When a (110) film of Fe2PtAu (about 8 Å thick, with Li for the outermost Au) is calculated with r2SCAN, the density of states within about 0.2 eV of the Fermi level is 0.595 states/eV per atom, the spin polarisation near the Fermi level is -58.72 % and the largest spin moment on one atom is 3.270 μB. We ran vdW-DF-C09 on the (101) surface plane of Ti4IrAu (#123) (11.6 Å thick) and found that its density of states within about 0.2 eV of the Fermi level is 0.748 states/eV per atom. When the (110) surface of Hf3TaMn4 (P4/mmm) (10.9 Å film) is calculated with LDA, the density of states within about 0.2 eV of the Fermi level is 1.172 states/eV per atom, the spin polarisation near the Fermi level is -34.85 % and the largest spin moment on one atom is 2.115 μB. We ran PBEsol on the (100) surface plane of BaAu2GaAl (#119) (8.9 Å thick) and found that its density of states within about 0.2 eV of the Fermi level is 0.718 states/eV per atom. We ran HSE06 on the (110) surface plane of Heusler ScPd2Al (#225) (4.5 Å thick) and found that its density of states within about 0.2 eV of the Fermi level is 0.447 states/eV per atom. We ran HSE06 on the (010) surface plane of NiGeP3 (#9) (5.3 Å thick) and found that its density of states within about 0.2 eV of the Fermi level is 0.402 states/eV per atom. When a two-dimensional (2D) nanosheet of NbCr2Se6 (#12) (2-layer) is calculated with vdW-DF2, the density of states within about 0.2 eV of the Fermi level is 0.416 states/eV per atom, the spin polarisation near the Fermi level is 60.51 % and the largest spin moment on one atom is 2.644 μB. We ran EV93 on the (100) surface plane of LaAu2Ag2 (#139) (8.0 Å thick) (remark: doubtful) and found that its density of states within about 0.2 eV of the Fermi level is 0.486 states/eV per atom. When the (11-20) surface plane of Ru3Ir (#187) (8.1 Å thick) is calculated with HSE06, the density of states within about 0.2 eV of the Fermi level is 0.933 states/eV per atom. When the (10-11) surface of Co2AgSn4 (R-3m) (10.7 Å film) is calculated with LDA, the density of states within about 0.2 eV of the Fermi level is 0.765 states/eV per atom. When the (010) surface plane of Rh2Si (#62) (7.8 Å thick) is calculated with PBEsol, the density of states within about 0.2 eV of the Fermi level is 0.846 states/eV per atom. When the (110) surface plane of TiNb2Mo (#225) (6.8 Å thick) is calculated with SG4, the density of states within about 0.2 eV of the Fermi level is 1.490 states/eV per atom. When the (11-20) surface plane of Ba2Pd6GaAl (#148) (10.0 Å thick) is calculated with HISS, the density of states within about 0.2 eV of the Fermi level is 0.283 states/eV per atom. We ran r2SCAN+SOC on Hf2TiRh3 (#123) and found that its density of states within about 0.2 eV of the Fermi level is 0.908 states/eV per atom. When a (101) slab of FeAu4 (film thickness ~8 Å, {551}-oriented with respect to the parent cubic axes, Hg in place of the outermost Au) is calculated with r2SCAN, the density of states within about 0.2 eV of the Fermi level is 0.452 states/eV per atom, the spin polarisation near the Fermi level is -33.19 % and the largest spin moment on one atom is 3.189 μB. When the (100) surface plane of Nb5Co (#65) (9.1 Å thick) is calculated with MGGAC, the density of states within about 0.2 eV of the Fermi level is 1.109 states/eV per atom. When the (111) surface plane of palladium (Pd) (#225) (17.9 Å thick) is calculated with r2SCAN, the density of states within about 0.2 eV of the Fermi level is 2.175 states/eV per atom. When La4BBrCl4 (#12) is calculated with r2SCAN, the density of states within about 0.2 eV of the Fermi level is 0.440 states/eV per atom. We ran r2SCAN+SOC on the (110) surface plane of Ta3V2C5 (#139) (8.7 Å thick) and found that its density of states within about 0.2 eV of the Fermi level is 0.525 states/eV per atom. We ran TM on MgZn2Al2 (#139) and found that its density of states within about 0.2 eV of the Fermi level is 0.283 states/eV per atom. When the (110) surface plane of Heusler NbNi2Ga (#225) (8.4 Å thick) is calculated with MS1, the density of states within about 0.2 eV of the Fermi level is 0.707 states/eV per atom. We ran optB88-vdW on the (11-20) surface plane of MgScIr2Ga2 (#164) (6.5 Å thick) and found that its density of states within about 0.2 eV of the Fermi level is 0.464 states/eV per atom. When a (010) slab of Mg2PtAg3O6 (film thickness ca. 14 Å, Miller–Bravais indices {11-20} in the hexagonal parent, Sr substitution at the outermost Mg positions) is calculated with HISS, the density of states within about 0.2 eV of the Fermi level is 0.339 states/eV per atom. We ran PBEsol on the (10-10) surface plane of Y3RhGa3Si2 (#189) (5.9 Å thick) and found that its density of states within about 0.2 eV of the Fermi level is 0.531 states/eV per atom. We ran PBEsol on a (100) slab of Ti3PdAl2 (thickness ≈ 10 Å, indexed as {110} in the underlying tetragonal cell) and found that its density of states within about 0.2 eV of the Fermi level is 1.271 states/eV per atom. We ran SG4 on a (001) film of PdAu2Cu2Zn2 (about 12 Å thick (on the ordered crystal's own axes)) (remark: doubtful) and found that its density of states within about 0.2 eV of the Fermi level is 0.310 states/eV per atom. When the (100) surface of CaRhSi (P4/nmm) (8.2 Å film) is calculated with PBEsol, the density of states within about 0.2 eV of the Fermi level is 0.570 states/eV per atom. We ran PBEsol on Y3Ni2CuAl3 (#189) and found that its density of states within about 0.2 eV of the Fermi level is 0.676 states/eV per atom, its shear modulus (Hill average) is 40.41 GPa, its Young's modulus (Hill average) is 106.4 GPa, its elastic constant C11 is 138.9 GPa, its elastic constant C12 is 56.50 GPa and its elastic constant C13 is 89.41 GPa. When the (10-10) surface plane of Ti6PtTe2 (#189) (18.7 Å thick) is calculated with HSE06, the density of states within about 0.2 eV of the Fermi level is 0.520 states/eV per atom. We ran r2SCAN on the (11-20) surface plane of LiReO3 (#161) (10.1 Å thick) and found that its density of states within about 0.2 eV of the Fermi level is 0.407 states/eV per atom. When the (11-20) surface plane of Nb4B2SnGe (#187) (8.2 Å thick) is calculated with HSE06, the density of states within about 0.2 eV of the Fermi level is 0.328 states/eV per atom. We ran vdW-DF3-opt1 on Ir2Ni (#139) and found that its density of states within about 0.2 eV of the Fermi level is 1.309 states/eV per atom and its mean Fermi velocity is 4.008 10⁵ m/s.